Simulation summary

When the reaction Ru(C6H6)(chd)* → Ru(chd)* + C6H6* on Al/Ru-terminated RuAl(110) (chd: 1,3-cyclohexadiene) is calculated with RPBE//rev-vdW-DF2 (remark: this method puts whole depositions too far uphill), the ΔE_rxn (species adsorbed separately) is -1.51 eV.
When cyclo[CCCH2CH2CCCH2CH]* → cyclo[CCCH2CH2CCCHCH]* + H* on Ir(100) is calculated with RPBE//rev-vdW-DF2 (remark: not checked against measurements), the ΔE_rxn (species adsorbed separately) is -0.09 eV.